Task: estimate the r2SCAN result for orthorhombic K3O4Pa [#65].
Answer: closest Pa–O contact distance 2.03 Å and closest K–O contact distance 2.68 Å

Q: What does r2SCAN give for cubic BiLaPd4 [#216]?
A: The on-site magnetic moment m_Pd is 0.10 μ_B and the on-site magnetic moment m_Bi is 0.05 μ_B.

Q: What does r2SCAN give for MnFe2AlC [C2/m]?
A: The ΔH_f is -0.09 eV/atom.

Q: What does r2SCAN give for hexagonal NiSb2Y2 [#194]?
A: The DOS at the Fermi level (SOC included) is 0.20 per eV per atom.

Q: What does r2SCAN+rVV10 give for C16H12MnN8 [C2/c]?
A: The ΔH_f is 0.03 eV/atom.

Task: estimate the r2SCAN+U shifted to the HSE06 gap result for trigonal BaCoO2 [#152].
Answer: n(E ⊥ c) at 589 nm 2.03 and refractive index for 589 nm light polarised parallel to the c-axis 2.04

Q: What does r2SCAN give for rhombohedral Mg9Si5 [#167]?
A: The imaginary part of the dielectric constant due to interband transitions at 0.5 eV is 0.45, the imaginary part of the dielectric constant due to interband transitions at 0.75 eV is 0.58, the imaginary part of the dielectric constant due to interband transitions at 1 eV is 3.7, the imaginary part of the dielectric constant due to interband transitions at 1.25 eV is 15, the imaginary part of the dielectric constant due to interband transitions at 1.5 eV is 26 and the imaginary part of the dielectric constant due to interband transitions at 2 eV is 42.

Q: What does r2SCAN give for orthorhombic ScY2Zn [#44]?
A: The PDOS(E_F) of yttrium 4d orbitals per eV per atom of Y is 1.04, the PDOS(E_F) of scandium 3d orbitals per eV per atom of Sc is 1.04 and the PDOS(E_F) of zinc 3d orbitals per eV per atom of Zn is 0.017.

Q: What does r2SCAN give for orthorhombic In3La2 [#43]?
A: The indium 5p occupation number per atom is 2.1 and the barycentre of the filled part of the In 5p band referenced to the Fermi energy is -2.04 eV.

Q: What does r2SCAN give for hexagonal In3La3Pt2 [#189]?
A: The closest La–Pt contact distance is 3.07 Å and the NN In–In separation is 3.11 Å.

Q: What does r2SCAN+U give for monoclinic F6LuV [#12]?
A: The EFG V_zz (Lu) is 0.69 ×10²¹ V/m², the Lu-site field-gradient asymmetry parameter is 0.09, the modulus of the lutetium nuclear quadrupole coupling e²Qq/h is 58.1 MHz, the Lu NQR frequency ν_NQR (highest line) is 12.4 MHz, the EFG V_zz (V) is 8.49 ×10²¹ V/m² and the V-site field-gradient asymmetry parameter is 0.06.

Task: estimate the r2SCAN result for trigonal As2BaCu2La [#164].
Answer: barium 5p occupation number per atom 6.0, barycentre of the filled part of the Ba 5p band referenced to the Fermi energy -14.22 eV, lanthanum 5d occupation number per atom 2.3, barycentre of the filled part of the La 5d band referenced to the Fermi energy -2.64 eV, lanthanum 4f occupation number per atom 0.2 and barycentre of the filled part of the La 4f band referenced to the Fermi energy -2.36 eV

Q: What does r2SCAN shifted to the HSE06 gap give for YAgMo2O8 [P-1]?
A: The refractive index extrapolated to infinite wavelength is 2.24, the ε_∞ is 5.02, the RI at 589 nm is 2.33, the optical anisotropy Δn in the long-wavelength limit is 0.223, the birefringence at 589 nm is 0.263 and the V-number is 17.

Q: What does r2SCAN shifted to the HSE06 gap give for tetragonal AuH6Rb3 [#139]?
A: The refractive index extrapolated to infinite wavelength is 1.74, the ε_∞ is 3.02, the RI at 589 nm is 1.80, the optical anisotropy Δn in the long-wavelength limit is 0.032, the birefringence at 589 nm is 0.007 and the energy at which direct absorption first reaches 1 per micrometre is 3.78 eV.

Task: estimate the r2SCAN result for tetragonal AgNi3Si4Y2 [#115].
Answer: yttrium 4d occupation number per atom 2.3, barycentre of the filled part of the Y 4d band referenced to the Fermi energy -2.84 eV, nickel 3d occupation number per atom 8.9, barycentre of the filled part of the Ni 3d band referenced to the Fermi energy -2.39 eV, silver 4d occupation number per atom 9.7 and barycentre of the filled part of the Ag 4d band referenced to the Fermi energy -6.03 eV

Task: estimate the r2SCAN result for KHAs2O6 [P21/c].
Answer: stiffness coefficient c11 46.1 GPa, stiffness coefficient c12 34.3 GPa, stiffness coefficient c13 24.2 GPa, stiffness coefficient c22 92.0 GPa, stiffness coefficient c23 41.7 GPa and stiffness coefficient c33 61.1 GPa

Q: What does r2SCAN + SOC give for monoclinic strontium dicarbide (SrC2) [#12]?
A: The spin splitting of the valence band is 0.00 meV, the linear spin-splitting coefficient for holes is 0.00 eV Å, the SOC-induced conduction-band spin splitting is 0.00 meV and the coefficient α of the linear-in-k spin splitting in the conduction band is 0.00 eV Å.

Q: What does r2SCAN give for La3MnN5 [I4/mcm]?
A: The calculated bandgap energy is 0.00 eV.

Q: What does r2SCAN+U give for trigonal Ba2Fe10NiO22Sn2 [#164]?
A: The on-site magnetic moment m_Ni is 1.64 μ_B.

Task: estimate the r2SCAN+U result for rhombohedral B2K2O6U [#166].
Answer: closest B–O contact distance 1.38 Å, closest U–O contact distance 2.25 Å and closest K–O contact distance 2.89 Å

Q: What does r2SCAN give for La3Ir4Sn13 [Pm-3n]?
A: The lanthanum 5d occupation number per atom is 2.2, the barycentre of the filled part of the La 5d band referenced to the Fermi energy is -3.01 eV, the lanthanum 4f occupation number per atom is 0.2, the barycentre of the filled part of the La 4f band referenced to the Fermi energy is -1.65 eV, the iridium 5d occupation number per atom is 8.1 and the barycentre of the filled part of the Ir 5d band referenced to the Fermi energy is -3.04 eV.

Task: estimate the r2SCAN+rVV10 shifted to the HSE06 gap result for triclinic AgF8H2Sn [#2].
Answer: real part of the refractive index at 589 nm with the electric field 53° off the a axis 1.45, real part of the refractive index at 589 nm with the electric field 38° off the a axis 1.57 and principal index of refraction at λ = 589 nm with vibration direction 32° from c 1.67

Q: What does r2SCAN give for tetragonal Ga2PtSc3 [#123]?
A: The avg. Bader charge (Sc) is 1.50 e, the avg. Bader charge (Pt) is -1.90 e and the avg. Bader charge (Ga) is -1.30 e.

Task: estimate the r2SCAN+U result for monoclinic CrO4Ti [#13].
Answer: on-site magnetic moment m_Cr 1.75 μ_B and on-site magnetic moment m_Ti 0.07 μ_B